Computed values

Calculations on thermal ALD of TiSi2 on Si-terminated C49-TiSi2(021) (axes a < c < b) from Ti(N(CH3)2)4, then SiH2Cl2 (doses: 10 Pa for 2 s then 100 Pa for 10 s, with 5 s purges) with a mean-field microkinetic model on optB88-vdW//rev-vdW-DF2 (worse than guessing on published processes) (remark: this model missed its lab check; the model has no sink for the precursor's carbon, so any that stays limits growth; no growth of TiSi2, with solid Si3N4 favoured; that may be false, as this functional puts deposition too far uphill; not yet steady) yield a net Si growth per cycle (200 °C) of -0.0064 atoms/nm² and a net Ti growth per cycle (200 °C) of 0.00 atoms/nm².